Calculated properties

## H2HfN4Ta2 (No. 164)
r²SCAN results
bulk modulus: 102 GPa

## LiN2Sb (No. 166)
r²SCAN results
volume: 11 Å³ per atom

## CuNiS4 (No. 14)
r²SCAN results
formation energy: -0.3 eV per atom

## ordered CaTe0.25Se0.75 (No. 166)
the RPA on formation and cohesion (on r2SCAN's orbitals) results
formation energy by the RPA: -2.18 eV per atom
cohesive energy by the RPA: 4.12 eV per atom

## HgS3Te (No. 161)
r²SCAN results
volume: 28 Å³ per atom

## Mn3Zn (No. 59)
r²SCAN results
density: 6.61 g/cm³
energy above competing phases: -1 meV/atom
cohesive energy: 2.86 eV/atom
states at Fermi level: 0.41 per eV per atom

## Mg8O9V (No. 139)
HSE06 results
calculated band gap: 2.5 eV

## Pd3Si3Ti (No. 189)
r²SCAN results
volume: 14 Å³ per atom

## C3Nb3Y (No. 8)
r²SCAN results
magnetic moment: 0.0 μB per atom

## IrSbZn2 (No. 185)
r2SCAN+rVV10 results
volume: 17 Å³ per atom

## AgNb2Br2F12 (P-1)
rev-vdW-DF2 results
density: 3.85 g/cm³
energy above competing phases: 2 meV/atom

## Bi3HfPbPt4Y3 (No. 215)
r²SCAN results
volume: 24 Å³ per atom